Simulation summary

| compound | space group | case | method | remark | result |
|---|---|---|---|---|---|
| beta-gallium sesquioxide | C2/m | Ga vacancy, charge state +1, S = 1, Ga site with 4 O neighbors at 1.84 Å on average, approximate C1 symmetry | r2SCAN on HSE06 geometries | a lower, rearranged state exists; the state is in doubt | net spin magnetization summed over all Ga sites -0.02 electrons; net spin magnetization summed over all O sites 2.02 electrons |
| Cu3P | P-3m1 | r2SCAN structure | HSE06 | the lattice has imaginary phonons at 295 K in one or more functionals | average Fermi velocity 7.94 ×10⁵ m/s |
| scandium trialuminide (Al3Sc) | Pm-3m | freestanding 4.95 nm (111) film, 21 monolayers, 300 K, transport along [10-1] | RPBE on rescaled r2SCAN geometries | not checked against measurements | ballistic conductance per unit width at E − E_F = -0.2 eV 27.9 G₀/nm; ballistic conductance per unit width at E − E_F = -0.1 eV 26.4 G₀/nm; ballistic conductance per unit width at E − E_F = +0.1 eV 25.1 G₀/nm; ballistic conductance per unit width at E − E_F = +0.2 eV 25.0 G₀/nm |
| HfF4 on O-precovered Ru(0001) (quarter monolayer, hcp hollows, 2×2 periodicity) | - | molecularly adsorbed at 0.99 per nm² | vdW-DF2 | not checked against measurements | adsorption energy (negative if bound) -1.05 eV |
| interstitial chlorine in amorphous indium gallium zinc oxide (In:Ga:Zn = 4:2:3) | - | Fermi level at the conduction band edge, relative to ½Cl2 | HISS | a learned potential made the glass; not checked against measurements | formation energy standard deviation among defect sites, charge -1 0.46 eV |
| underdense amorphous InGaZnO4 of density 5.24 g/cm³ | - | O atom (bonded to 1 In, 1 Ga and 1 Zn; 3.20 Å from the defect) at interstitial H (charge -1; as H on metal; nearest metals Ga at 1.6 Å, In at 2.7 Å, Ga at 2.7 Å, Ga at 2.9 Å and Zn at 2.9 Å) | r²SCAN | such values missed their lab check; a learned potential made the glass; usually not the lowest form at this charge | ¹⁷O quadrupole coupling constant (C_Q) 5.58 MHz; EFG asymmetry parameter η 0.46 |
| a Ga vacancy with added 3 H near the interface of amorphous Al2O3 on amorphous InGa3Zn2O8 | - | 2.2 Å into the amorphous InGa3Zn2O8 from interface 1 | r²SCAN | one site in one model; the defect moves or rebonds away from this site; not checked against measurements | total energy gain from adding 3 free H atoms, with the Fermi level in the middle of the gap of amorphous InGa3Zn2O8 12.98 eV; total energy gain from adding 3 free H atoms, with the Fermi level at the bottom of the conduction band of amorphous InGa3Zn2O8 10.42 eV |
| Ge2Ni2Y | I4/mmm | J ∥ [010] on (100), single crystal, Fuchs-Sondheimer-type diffuse surfaces with p = 0 | r2SCAN + a Boltzmann size-effect model | not checked against measurements; its bulk resistivity comes from a calculation that missed its lab check | resistivity at 295 K for a film thickness of 5 nm 42.6 μΩ cm; resistivity at 295 K for a film thickness of 10 nm 35.7 μΩ cm; resistivity at 295 K for a film thickness of 20 nm 32.1 μΩ cm |
| pristine molybdenum (110) substrate | - | surface Mo atom (bonded to 10 Mo, and to Br and Hf of the adsorbate; level with the adsorbate-free surface's top heavy atom; one of 4 alike) beside intact adsorbed HfBr4, surface coverage 0.89 nm⁻² | r2SCAN ΔSCF on r2SCAN+rVV10 geometries | its lab check passed, but had no case like this; partly dissociated, with a bond stretched by over 18% | Mo 3d5/2 core-level binding energy relative to E_F (calibrated against one experimental peak) 227.64 eV; Mo 3d5/2 CLS relative to the substrate component -0.26 eV; Mo 3d5/2 BE shift from the substrate line (initial-state part only) -0.21 eV; Mo 3d5/2 XPS shift due to final-state effects, measured from the substrate's own peak -0.05 eV |
| Cu at the Ir/SiO2 coincidence phase boundary, (111) plane of Ir against the O-terminated (0001) plane of α-quartz SiO2 | - | solute coverage 1 atom per 0.83 nm², 13:4 coincidence cell, 13.9° rotation, SiO2 strained -0.4% and -0.4% | PBEsol | not checked against measurements; an idealized interface, with no sites tried inside the SiO2; the partner has distorted | minimum segregation energy over all sites, relative to a substitutional site in bulk Ir (negative if bound) -0.98 eV |
| gas-phase dissociative ionization e⁻ + SbCl2(NMe2) → SbCl2⁺ + NMe2 + 2 e⁻ | - | - | CCSD(T)//ωB97X-D3(BJ) | not checked against measurements | thermodynamic threshold (T = 0 K) 10.76 eV |
| amorphous Ta2O5 surface with an OH density of 4.7 nm⁻² | - | reaction Ru(acac)2(CO)2 → Ru(acac)(CO)2* + acac* (Ru(acac)2(CO)2 = bis(acetylacetonato)dicarbonylruthenium), 1.27 nm² supercell | optB88-vdW//r2SCAN+rVV10 | r2SCAN+rVV10 missed its lab check on barriers; from a constrained structure, not a true saddle; one patch of a glass that a learned potential made; the slab has a lower form | E_TS − E(separated reactants) 0.14 eV |